crystal & method & result & lab value \\
\hline
C15 Laves phase BaPd2 & AM05 & density of states N(E) averaged over approximately EF ± 0.4 eV 0.295 states/eV per atom & - \\
alpha-BiFeO3 & PW91 & largest atomic spin magnetic moment 3.813 μB & ordered moment 3.7 μB (perovskite, for Fe, neutron diffraction) \\